{"compound": "Si dangling bond backed by two Si and one O near the SiO2/Si0.75Ge0.25(001) interface, with the Si0.75Ge0.25 strained to Si", "system": "0.7 Å into the Si0.75Ge0.25 from interface 2, total charge 0, reaction: Si-H + HF → Si-F + H2", "method": "r2SCAN+rVV10", "remark": "one path at one site in one model; an end point may not be fully relaxed; the products have a lower arrangement; not checked against measurements", "E_FS relative to isolated neutral passivated site + HF(g) [eV]": -0.41}
{"compound": "gallium dangling bond back-bonded to three nitrogen atoms near the interface of Al2O3 with the (0001) surface of Al0.25Ga0.75N", "system": "0.9 Å into the Al0.25Ga0.75N from interface 1, the Ga face, (0001), of Al0.25Ga0.75N against Al2O3, total charge 0, reaction: Ga-H + HF → Ga-F + H2", "method": "HISS", "remark": "one path at one site in one model; an end point may not be fully relaxed; the products have a lower arrangement; not checked against measurements", "E_FS relative to isolated neutral passivated site + HF(g) [eV]": 0.02}
{"compound": "dangling bond on a Si atom with two Si-Ge bonds and one Si-O bond near the interface of a HfO2/SiO2 gate stack on Si0.75Ge0.25(001) pseudomorphically strained to Si", "system": "0.4 Å into the Si0.75Ge0.25 from interface 4, the lower (001) face of Si0.75Ge0.25 against SiO2, total charge 0, reaction: Si-H + HF → Si-F + H2", "method": "r2SCAN+rVV10", "remark": "one path at one site in one model; the products have a lower arrangement; not checked against measurements", "E_FS relative to isolated neutral passivated site + HF(g) [eV]": -1.51}